With DFT (PBE), we obtain for the neutral Nb_i defect in NbSi2C3 [P3m1, No. 156] (24-atom cell, from the pure elements) (remark: doubtful: it includes the strain energy of another functional's geometry) an E_f of 4.60 eV. Calculations on the neutral Vac_Ca defect in CaN2 [I4/mmm, No. 139] (24-atom cell) with DFT (r2SCAN) yield a density of states within about 0.4 eV of the Fermi energy of 0.443 states/eV per atom. With DFT (PBEsol), we obtain for a (001)-cut slab of MgFe2O3 (about 13 Å thick, with Co for the outermost Fe) an average nearest-neighbour interatomic distance of 2.101 Å, a thickness d from the bottommost to the topmost atom of 10.70 Å and a nearest-neighbour separation between a substitutional atom and the host film of 2.100 Å. With DFT (PBE), we obtain for RbAlO2(010) surface [Pna21, No. 33] (8.0 Å film) a γ_surf of 1.04 J/m^2. Calculations on face-centered cubic Ir(001) surface (11.5 Å film) with optB86b-vdW yield a workfunction of 5.78 eV. In the lab, it shows a work function of 5.67 eV (fcc, single crystal, (001) face). Calculations on 4H-Ge(0001) surface (13.3 Å film, hydrogen-capped) with rev-vdW-DF2 yield an ionisation energy of 4.52 eV. Calculations on TiVSi4(110) surface [F222, No. 22] (4.0 Å film) with DFT (PBE) yield a workfunction of 3.96 eV. Calculations on WMoS2Te2 [Cm] with HSE06@PBE yield a calculated E_gap of 1.00 eV.